crystal; symmetry; functional; remark; ΔH_f [eV/atom]
Pt5Zn; Cmmm; r2SCAN+SOC; doubtful: it includes the strain energy of another functional's geometry; -0.24